Simulation summary

## model Ru native oxide: disordered RuO2 overlayer on Ru(0001), 3.8 OH per nm², reaction O-H* + RuO4 → O-RuO3(OH)*, 1.57 nm² supercell, gas pressure 10 Pa
transition-state theory on rev-vdW-DF2//r²SCAN+rVV10 results
remark: this method missed its lab check on sticking probabilities; a structure isn't fully relaxed; includes a rearrangement of the surface; its electronic state is in doubt; one patch of a glass that a learned potential made; other bonds change too; the product can fall back, so it assumes a further step that takes 1 s
log10(r_net / s⁻¹) per site at 150 °C, competing reactions neglected: 3.5
log10(r_net / s⁻¹) per site at 250 °C, competing reactions neglected: 2.7
log10(r_net / s⁻¹) per site at 350 °C, competing reactions neglected: 1.4
log10(r_net / s⁻¹) per site at 450 °C, competing reactions neglected: -0.8

## methylated amorphous SiO2 as a model for SiOCH, with 2.8 Si–CH3 nm⁻² and 1.4 OH nm⁻², reaction O-H* + PH2(tBu) → O-PH(tBu)* + H2 (PH2(tBu) = (tert-butyl)phosphine), 1.45 nm² supercell, gas pressure 10 Pa
transition-state theory on HSE06-D3(BJ)//r²SCAN+rVV10 results
remark: r2SCAN+rVV10 missed its lab check on sticking probabilities; one patch of a glass that a learned potential made; the slab may have a lower form; with estimated vibrations
log10(r_net / s⁻¹) per site at 150 °C, competing reactions neglected: -28.0
log10(r_net / s⁻¹) per site at 250 °C, competing reactions neglected: -22.9
log10(r_net / s⁻¹) per site at 350 °C, competing reactions neglected: -19.4
log10(r_net / s⁻¹) per site at 450 °C, competing reactions neglected: -16.9

## a-HfO2 with a surface OH coverage of 6.7 per nm², reaction O-H* + Hf(NMe2)4 → O-Hf(NMe2)3* + HNMe2 (Hf(NMe2)4 = tetrakis(dimethylamido)hafnium) at a full inhibitor layer of methanethiol (bound by MeSH + OH* → CH3S* + H2O; 3.3 per nm²), 1.19 nm² supercell, gas pressure 10 Pa
transition-state theory on HSE06-D3(BJ)//r²SCAN+rVV10 results
remark: not checked against measurements; from a constrained structure, not a true saddle; one patch of a glass that a learned potential made; with estimated vibrations
log10(r_net / s⁻¹) per site at 150 °C, competing reactions neglected: 4.1
log10(r_net / s⁻¹) per site at 250 °C, competing reactions neglected: 4.1
log10(r_net / s⁻¹) per site at 350 °C, competing reactions neglected: 4.0

## bare W(110), reaction HfCp(OMe)3 → C8H13HfO3* + H* (by C-H scission; HfCp(OMe)3 = (cyclopentadienyl)trimethoxohafnium) at a full inhibitor layer of acetylacetone (enol) (bound by Hacac → C5H7O2* + ½ H2; 2.7 per nm²), less one molecule per cell,, 1.48 nm² cell, gas at 10 Pa
transition-state theory on rev-vdW-DF2//r²SCAN+rVV10 results
remark: not checked against measurements; from a constrained structure, not a true saddle; other bonds change too; with estimated vibrations
log10(r_net / s⁻¹) per site at 150 °C, competing reactions neglected: 1.0
log10(r_net / s⁻¹) per site at 250 °C, competing reactions neglected: 2.4
log10(r_net / s⁻¹) per site at 350 °C, competing reactions neglected: 0.9